Calculated properties

According to HSE06, the Ta-Rh-Pt compound Ta$_5$RhPt$_4$ (space group No. 123) (remark: doubtful: it includes the strain energy of another functional's geometry) has an energy of formation of -0.7 eV per atom.